First-principles data

formula & space group & case & functional & remark & energy relative to the ferromagnetic start [meV per Fe atom] \\
\hline
BaSrFe4Se6 (barium strontium iron selenide) & Amm2, orthorhombic & no spin & r2SCAN & doubtful: it includes the strain energy of another functional's geometry & 933.3 \\
Na4FeO3 & Cc & no spin & WC & doubtful: it includes the strain energy of another functional's geometry & 1520 \\
Fe3Sn intermetallic & P63/mmc, hexagonal & no spin & LDA & doubtful: it includes the strain energy of another functional's geometry & 291.1 \\
LaFe3Si2 (lanthanum iron silicide) & P6/mmm, hexagonal & spins alternating (0001) planes & LDA & doubtful: it includes the strain energy of another functional's geometry & -0.35 \\
LaFeO3 (lanthanum iron oxide) & R-3c, rhombohedral & spins alternating (0001) planes & LDA & doubtful: it includes the strain energy of another functional's geometry & 72.87 \\
ScFeGe (scandium iron germanide) & P-62m, hexagonal & no spin & r2SCAN & doubtful: it includes the strain energy of another functional's geometry & 530.6 \\
CsFe2SiAs & I4mm & spins alternating (001) planes & optB88-vdW & doubtful: it includes the strain energy of another functional's geometry & -1.86 \\
Na2FeO4 (sodium iron oxide) & Cmcm, orthorhombic & spins alternating (001) planes & LDA+U & doubtful: it includes the strain energy of another functional's geometry & -9.55 \\
Fe3TlSe3 (iron thallium selenide) & P63/m, hexagonal & no spin & LDA & doubtful: it includes the strain energy of another functional's geometry & 190.8 \\
cubic perovskite SrFeO3 & Pm-3m, cubic & no spin & PBEsol & - & 922.5 \\
SbFeO3 & R3c, rhombohedral & no spin & LAK & doubtful: it includes the strain energy of another functional's geometry & 989.8 \\
L12 Fe3Ga & - & no spin & PBE & doubtful: it includes the strain energy of another functional's geometry & 487.4 \\
alpha-FeSO4 & Cmcm, orthorhombic & no spin & LAK & doubtful: it includes the strain energy of another functional's geometry & 1596 \\
cubic BaFeO3 & Pm-3m & no spin & PBE & - & 1274 \\
beta-FeB & Pnma, orthorhombic & spins alternating (010) planes & PBE & doubtful: it includes the strain energy of another functional's geometry & 56.99 \\
Fe3Se4 (iron selenide) & C2/m, monoclinic & no spin & PBE & doubtful: it includes the strain energy of another functional's geometry & 38.57 \\
FeNbAs2Cl2 & P-6m2, hexagonal & spins alternating (10-10) planes & PBEsol & doubtful: it includes the strain energy of another functional's geometry & -12.29 \\
Fe2PtPd intermetallic & P4/mmm, tetragonal & no spin & PW91 & doubtful: it includes the strain energy of another functional's geometry & 765.4 \\
Fe4GaAlB4 (iron gallium aluminum boride) & Cmmm, orthorhombic & no spin & SCAN & doubtful: it includes the strain energy of another functional's geometry & 341.1 \\
BaFeF4 & Cmc21 & no spin & WC & - & 1592 \\
hexagonal FeGe & P6/mmm, hexagonal & no spin & PBE & doubtful: it includes the strain energy of another functional's geometry & 224.6 \\
BiFeO3 (bismuth iron oxide) & R3c, rhombohedral & spins alternating (0001) planes & r2SCAN & doubtful: it includes the strain energy of another functional's geometry & -584.3 \\
spinel FeIn2S4 & - & no spin & r2SCAN & doubtful: it includes the strain energy of another functional's geometry & 1985 \\
CaHfFe4 & P-6m2 & no spin & r2SCAN & doubtful: it includes the strain energy of another functional's geometry & 625.4 \\
Ba2FeNbO6 & Amm2 & spins alternating (001) planes & PBEsol & doubtful: it includes the strain energy of another functional's geometry & -58.12 \\
HfFe6Ge6 (hafnium iron germanide) & P6/mmm, hexagonal & spins alternating (0001) planes & r2SCAN+rVV10 & doubtful: it includes the strain energy of another functional's geometry & -46.39 \\
LuFe2O4 & R-3m & spins alternating (10-10) planes & r2SCAN & doubtful: it includes the strain energy of another functional's geometry & -47.34 \\
Zr2Fe3Ge (zirconium iron germanide) & P63/mmc, hexagonal & no spin & PBEsol & doubtful: it includes the strain energy of another functional's geometry & 196.9 \\
SrFe2P4O14 & P-1 & no spin & SCAN & doubtful: it includes the strain energy of another functional's geometry & 1428 \\
Fe3GaC & Pm-3m & spins alternating (111) planes & PBEsol & doubtful: it includes the strain energy of another functional's geometry & 44.86 \\